DFT results

La2MgPt3Ge4 (P-4m2); r²SCAN; formation energy: -1.0 eV per atom
RhPdP (F-43m); r²SCAN; reflectance (450 nm): 34 %; reflectance (550 nm): 54 %; reflectance (633 nm): 58 %; reflectance (650 nm): 58 %
monoclinic Ca1 La5 S6 (C2/m, No. 12); r2SCAN+rVV10; states at the Fermi level: 0.44 per eV per atom
Ti2Nb8Rh (C2/m); r²SCAN; states at the Fermi level: 1.30 per eV per atom
monoclinic Ag9 La1 Zn3 (C2/m, No. 12); r²SCAN; colour CIELAB (L*): 88; colour CIELAB (a*): 0.00; colour CIELAB (b*): 7; colour CIELAB (C*): 7
triclinic Na1 P2 S6 Tb1 (P-1, No. 2); r2SCAN shifted to the HSE06 gap; refractive index at long wavelengths: 2.28; electronic permittivity: 5.22; refractive index at 589 nm: 2.39; birefringence at long wavelengths: 0.203; birefringence at 589 nm: 0.225; Abbe number: 18
orthorhombic Bi1 Ca6 Ga2 (Immm, No. 71); r²SCAN; nearest neighbours (Ga–Ga): 2.54 Å; nearest neighbours (Ca–Ga): 3.04 Å; nearest neighbours (Ca–Bi): 3.31 Å
cubic Dy5 Mg24 (I-43m, No. 217); r²SCAN (remark: metallic, and in good metals electrons carry most of the heat); bulk over shear modulus: 1.75; longitudinal sound speed: 4.75 km/s; transverse sound speed: 2.70 km/s; mean sound speed: 3.00 km/s; Debye temperature: 308 K; minimum lattice thermal conductivity: 0.67 W/(m K)